Q: What does r²SCAN give for AlGa2PAs2 [I-4m2] (external pressure of 1 GPa)?
A: The (V − V0)/V0 is -1.228 %.

Q: What does r²SCAN give for Mg5ZnO6 [P4/mmm] (at 1.5 GPa)?
A: The (V − V0)/V0 is -0.842 %.